{"compound": "orthorhombic GaSBr", "space_group": "Pmn21, no. 31", "method": "optB88-vdW", "formation energy from the elements [eV per atom]": -0.99}